Computed values

According to r²SCAN, HfSe₃TaTe (#6) (remark: doubtful: it includes the strain energy of another functional's geometry) has a formation energy from the elements of -1.1 eV per atom.
At the GGA-PBEsol level, a 2D form of Cl₇FY₈ (remark: doubtful: it includes the strain energy of another functional's geometry) shows a formation energy from the elements of -1.6 eV per atom.
According to GGA-PBEsol, AsGa₄InP₄ (#82) has a formation energy from the elements of -0.3 eV per atom.
According to SevenNet-l3i5 (machine-learned potential), Sc2AlGaO6 (Cm) has a formation energy from the elements of -2.9 eV per atom.
According to PET-OMAD-S (machine-learned potential), BiNa (#123) has a formation energy from the elements of -0.3 eV per atom. Experiment gives it a formation enthalpy of -15.6 kcal/mol (298 K).
According to LDA, Ir₂LiNaO₁₂Sr₆ (#155) (remark: doubtful: it includes the strain energy of another functional's geometry) has a formation energy from the elements of -2.6 eV per atom.
According to r²SCAN, MoNTa (#129) (remark: doubtful: it includes the strain energy of another functional's geometry) has a formation energy from the elements of -0.9 eV per atom.
At the GGA-PBEsol level, IrSbTe (#29) (remark: doubtful) shows a formation energy from the elements of -0.4 eV per atom.
According to PBE+D3, a sheet of BiSbS3 (R3m) (1 layer) (remark: doubtful: it includes the strain energy of another functional's geometry) has a formation energy from the elements of -0.3 eV per atom.
At the GGA-PBEsol level, Al₂InN₆Sc₃ (#8) shows a formation energy from the elements of -1.4 eV per atom.
According to r²SCAN, a 2D form of HfSe₄Ti (#12) (1 layer) (remark: doubtful: it includes the strain energy of another functional's geometry) has a formation energy from the elements of -1.4 eV per atom.
At the GGA-PBEsol level, a sheet of Y3ICl2 shows a formation energy from the elements of -1.4 eV per atom.